Calculated properties

formula; symmetry; system; theory; remark; result
β-Si3N4(0001) with 6.0 NH2/nm² and 6.0 NH/nm²; -; band of the antisymmetric deformation of SiH3 bonded to N (2 modes per cell) at the reacting site after the step N-H* + SiH3(NiPr2) → N-SiH3* + HNiPr2, 1.5 nm² cell; GGA-PBEsol; "such values missed their lab check in r2SCAN+rVV10; the product may have lower forms"; harmonic vibrational frequency (intensity-weighted average) 903 cm⁻¹
F-terminated m-ZrO2(-111) (18.0 F nm⁻²); -; reaction Zr* + F* + HBr(g) → ZrBr* + HF(g) at a top Zr atom (originally bonded to already come out onto the surface, 6.4 Å from its site, and has 6 F), in a rebuilt form of the surface, 1.33 nm² cell; ωB97M-V//r2SCAN+rVV10; "not checked against measurements; a state may be metastable; the surface has many rebuilt forms, and lower ones may exist; the surface is metastable, as it has a lower form"; reaction energy of the ligand's uptake 0.23 eV
a-InGaZnO (In:Ga:Zn = 4:2:3); -; In atom (bonded to 6 O at 2.13 to 2.53 Å), defect-free, quenched sample 3; HSE06 on r2SCAN geometries; "such values missed their lab check, which had only other elements; a learned potential made the glass"; ¹¹⁵In NMR quadrupolar coupling parameter C_Q -183 MHz
the gas-phase dissociative ionization e⁻ + SnO(OH) → Sn(OH)⁺ + O + 2 e⁻; -; -; B2GP-PLYP-D3(BJ)//ωB97X-D3(BJ); not checked against measurements; thermodynamic threshold energy at 0 K 10.11 eV
gas-phase reaction GeMe3(NH2) → GeMe2(NH2) + Me; -; -; PBE0-D3(BJ); -; "reactant Ge-C distance to the leaving group 1.955 Å; total Wiberg-Mayer bond order to the dissociating ligand 0.86; inverse compliance constant of the breaking bond 250 N/m; Σq_Bader over the atoms of the leaving ligand, reactant state -0.41 e; bond snapping energy (electronic, unrelaxed fragments) 365 kJ/mol"
the aqueous cleavage of the Ge-H bond of GeH(GeH3)(OH)-H (a cluster model of germanium) by HF2⁻; -; 3 further explicit waters, etchant at 1 mol/L, direct path with no adduct; ωB97M-V/SMD//B3LYP-D4; this method missed its lab check; "G(reactant complex) − G(separated reactants) at 25 °C 19.5 kJ/mol; ΔG‡ vs. separated reactants (Ge–F formation, Ge–H cleavage, H transfer, 25 °C) 117.5 kJ/mol; ΔGPC relative to isolated reactants (T = 25 °C) -10.5 kJ/mol"
monoclinic HfO2; P2_1/c; Hf(i) center, net spin 0 μB at charge +4 and 1 μB at charge +3; r2SCAN meta-GGA; -; "mass-weighted lattice relaxation ΔQ between the +4 and +3 charge states 1.98 amu^½ Å; maximum displacement of any atom between the q = +4 and q = +3 geometries 0.09 Å"
a-InGaZnO4; -; "Zn atom (bonded to 4 O; to 5 O without the defect; 2.35 Å from the defect) at an O vacancy holding one H (charge -1; as H on metal; the missing O was bonded to 1 In and 2 Zn; nearest metals Zn at 1.9 Å, In at 2.2 Å, Zn at 2.4 Å, Ga at 3.0 Å and Zn at 3.5 Å)"; r2SCAN meta-GGA; "such values missed their lab check; a learned potential made the glass; metals trap two of the electrons, and in HSE06 such forms are almost never as stable as charge +1"; "zinc-67 quadrupolar coupling C_Q -14.8 MHz; EFG asymmetry parameter η 0.82"
oxygen vacancy in amorphous mixed In–Ga oxide, metal ratio In:Ga = 2:1; -; mean over samples; HISS + transition-state theory with r2SCAN prefactors; "a learned potential made the glass; not checked against measurements"; diffusion activation energy of the defect (charge state +2, 100–400 °C) 1.54 eV
amorphous In-Zn mixed oxide with a molar In-to-Zn ratio of 2:1; -; O atom (bonded to 3 In at 2.13 to 2.16 Å), defect-free, quenched sample 2; LAK on r2SCAN geometries; "such values missed their lab check; a learned potential made the glass"; oxygen-17 quadrupolar coupling C_Q 4.66 MHz
reaction Al(N(CH3)2)2(iPr-amd)* → Al(N(CH3)2)(iPr-amd)* + N(CH3)2* on Al/Ni-terminated NiAl(110); -; iPr-amd: N,N'-diisopropylacetamidinate; RPBE//rev-vdW-DF2; -; apparent activation energy relative to the gas-phase reactant 0.81 eV
SiHN(CH3)2(ads) → N(CH3)2(ads) + SiH(ads) on NiSi2(111) with Si termination; -; -; rev-vdW-DF2; this method missed its lab check; transition-state energy relative to the adsorbed reactant 0.43 eV
Si(110) covered with hydrogen except at the reacting site; -; band of the symmetric Si-H stretch of SiH3 bonded to Si (one mode per cell) at the reacting site before the step Si2H5* → SiH* + SiH4(g) (at two bonded surface atoms (Si-Si2H5 and Si-H)), 1.3 nm² cell; r2SCAN+rVV10; -; "harmonic frequency 2204 cm⁻¹; anharmonicity-corrected wavenumber (Morse model) 2128 cm⁻¹; harmonic wavenumber after deuteration (H → D) 1569 cm⁻¹"
aqueous conversion of [Cu(C2H3O3)(H2O)4]⁺ (octahedral, doublet, ligand bound by 1 alcohol OH and 1 carboxyl O, protonated at coordinated alcohol O) to [Cu(C2H3O3)(H2O)3]⁺ (square pyramidal, doublet, ligand bound by 1 alcohol OH and 1 carboxyl O, protonated at coordinated alcohol O); -; "balanced by liquid water; ligand, in any protonation state: glycolate"; PBE0-D3(BJ)/SMD//B3LYP-D4 with no outer waters; not checked against measurements; Gibbs energy change under standard-state conditions at 25 °C -3.0 kJ/mol
the gas-phase ion-pair formation e⁻ + SiMe3(OAc) → SiMe2(OAc)⁺ + CH3⁻ + e⁻; -; -; ωB97M-V//ωB97X-D3(BJ); not checked against measurements; thermodynamic threshold energy at 0 K 9.08 eV
further Cl atom added to Mo(321) with an existing Cl coverage of 9.0 atoms nm⁻²; -; 1.11 nm² cell; rev-vdW-DF2; the layer rearranges into a higher form than its reference, and a lower one may exist; d(Cl_ads–Mo_surf), shortest 2.41 Å
ZnSe; F-43m; intrinsic-type stacking fault on the (111) plane, under 2% compressive biaxial strain in the plane; HSE06 on r2SCAN geometries; not checked against measurements; planar fault energy 9.0 mJ/m²
CH3C(N)NH adsorbed on the Co (0001) facet; -; -; r2SCAN+rVV10//rev-vdW-DF2; the same calculation in rev-vdW-DF2 missed its lab check; formation energy relative to CH4(g), NH3(g) and H2(g) 1.80 eV
amorphous SiO2 with 4.1 OH per nm²; -; "reaction O-H* + HfCp(NMe2)3 → O-Hf(C5H5)(NMe2)2* + HNMe2 (HfCp(NMe2)3 = (cyclopentadienyl)tris(dimethylamido)hafnium) at a full inhibitor layer of (dimethylamino)trimethylsilane (bound by SiMe3(NMe2) + H* → SiC3H9* + C2H7N; 2.8 per nm²), 1.45 nm² cell"; rev-vdW-DF2//r2SCAN+rVV10; "not checked against measurements; one patch of a glass that a learned potential made; the slab has a lower form"; ΔE_rxn (separated reactants → separated products) 0.87 eV
a-InGaZnO (In:Ga:Zn = 1:1:2); -; O atom (bonded to 3 Zn at 1.90 to 1.94 Å), defect-free, quenched sample 2; r2SCAN with semicore states; "such values missed their lab check; a learned potential made the glass"; oxygen-17 quadrupolar coupling C_Q 3.84 MHz
gaseous SnCl2(dmae); -; name: dichloro(2-dimethylaminoethoxo)tin; ωB97M-V//ωB97X-D3(BJ); not checked against measurements; electron affinity E(optimized neutral) − E(optimized anion) 3.06 eV
gaseous HfF4(OMe2); -; name: (dimethyl ether)tetrafluorohafnium; B2GP-PLYP-D3(BJ)//ωB97X-D3(BJ); "not checked against measurements; the ion is at best metastable; a dipole-bound anion wouldn't show in this basis"; electron affinity E(optimized neutral) − E(optimized anion) -0.36 eV
wurtzite GaN; P63mc; interstitial Co, charge +2, spin 3/2, about C3v symmetry, nucleus: N with 4 Ga at 2.00 to 2.09 Å and 1 Co at 2.04 Å, 2.04 Å from the atom with the most spin, mean of 3 alike; r2SCAN on HSE06 geometries; the sign means little, as η is near 1; e²Qq/h (¹⁴N) -0.56 MHz
gas-phase reaction HfCl3(NHtBu) → HfCl3(NH2) + Me2C=CH2; -; -; transition-state theory on ωB97M(2)//PBE0-D3(BJ); not checked against measurements; "log10(k∞/s⁻¹) at 200 °C -15.9; log10(k∞/s⁻¹) at 300 °C -10.6; log10(k∞/s⁻¹) at 400 °C -6.9"